DFT results

We ran rMS-RPBEl on a neutral Ag vacancy in AgGaAl5 (space group P4/mmm) (28-atom cell) and found that its near-Fermi-level density of states (DOS, window half-width ≈ 0.4 eV) is 0.417 states/eV per atom.